[r²SCAN + SOC] TlHgICl2 (P21/m, No. 11): r2SCAN Eg w/ SOC = 2.63 eV
[r2SCAN] FeSi2 (P4/mmm): real part of the dielectric constant at a wavelength of 633 nm = 17, imaginary part of the relative permittivity at 633 nm = 16
[r2SCAN] Sr3Zn2In3 (Cmcm): interband contribution to ε2 at 0.5 eV = 51, interband contribution to ε2 at 0.75 eV = 29, interband contribution to ε2 at 1 eV = 19, interband contribution to ε2 at 1.25 eV = 25, interband contribution to ε2 at 1.5 eV = 26, interband contribution to ε2 at 2 eV = 17
[r2SCAN] Li2BeH4 (I-42m, No. 121): zz component of the Li electric-field-gradient tensor in its principal axis system = 0.082 ×10²¹ V/m², Li quadrupolar asymmetry parameter ηQ = 0.00, Li quadrupolar coupling constant CQ (absolute value) = 0.080 MHz, Li NQR frequency ν_NQR (highest line) = 0.040 MHz, zz component of the Be electric-field-gradient tensor in its principal axis system = 0.06 ×10²¹ V/m², Be quadrupolar asymmetry parameter ηQ = 0.00